Simulation summary

WTe2, ultrathin sheet, uniaxial strain εyy = +1%, y in-plane and ⊥ shortest lattice vector by GGA-PBEsol -> vacuum work function 4.40 eV
Hf4SeS3Te4, sheet, +1% biaxial strain in its plane by GGA-PBE (remark: doubtful) -> vacuum work function 4.62 eV
TaS2, ultrathin sheet, under an in-plane biaxial strain of +2% by GGA-PBEsol -> vacuum work function 6.02 eV
Ga2Se2Te, sheet by GGA-PBE -> vacuum work function 5.28 eV
CuNiO4, sheet by r²SCAN -> vacuum work function 8.02 eV
V2MoS6, ultrathin sheet, in the W2MoS6 lattice by GGA-PBEsol -> vacuum work function 5.89 eV
BiNbSe4, ultrathin sheet by GGA-PBE -> vacuum work function 5.74 eV
TiS2, ultrathin sheet by LDA (remark: doubtful) -> vacuum work function 5.94 eV
C, ultrathin sheet, under an in-plane biaxial strain of +2.4% by HSE (remark: doubtful) -> vacuum work function 4.50 eV
HfTiS2Se2, ultrathin sheet, under an in-plane biaxial strain of +2% by PW91 -> vacuum work function 5.57 eV
TiSnSSe3, ultrathin sheet by GGA-PBEsol -> vacuum work function 5.79 eV
TaSnS4, sheet, +2% biaxial strain in its plane by GGA-PBEsol -> vacuum work function 5.62 eV
TaWS2Se2, ultrathin sheet, under an in-plane biaxial strain of +1% by GGA-PBEsol (remark: doubtful) -> vacuum work function 5.77 eV
Ta3MoSe8, ultrathin sheet by r²SCAN -> vacuum work function 4.88 eV
NbMoSe2Te2, sheet by r²SCAN+rVV10 (remark: doubtful) -> vacuum work function 5.16 eV
In2Te3, ultrathin sheet, in the Sb2Te3 lattice by LDA -> vacuum work function 5.60 eV